Calculations on Ga4In2N8SnZn (space group P-4) with r2SCAN yield a net magnetization of 0.0 Bohr magnetons per atom.